DFT results

crystal, symmetry, case, theory, refractive index at 589 nm on HSE06's bands, birefringence at 589 nm on HSE06's bands
Be2Ge5N8, P21/m, wavelength: 589, HSE06, 2.16, 0.055
Na2AuP, Cmcm, wavelength: 589, HSE06, 2.83, 0.679